Compound	Functional	Remark	Result
Pnma SnSe(100) on Fm-3m NaI(110)	r2SCAN+rVV10	-	ideal work of separation (W_sep) 0.265 J/m2; minimum interfacial distance 3.15 Å; interface dipole barrier -0.164 eV
Li3TaO4 (001) on top of RbMnF3 (100)	r2SCAN+rVV10	-	ideal work of separation (W_sep) 1.49 J/m2; minimum interfacial distance 2.05 Å; interface dipole barrier 0.620 eV
SnO2 (100) on top of YScO3 (001)	r2SCAN+rVV10	-	ideal work of separation (W_sep) 3.00 J/m2; minimum interfacial distance 1.98 Å; interface dipole barrier 2.56 eV
P63/mmc Cd(10-10) on P63/mmc YCuO2(11-20)	r2SCAN+rVV10	this method failed a lab check: work of separation	ideal work of separation (W_sep) 0.864 J/m2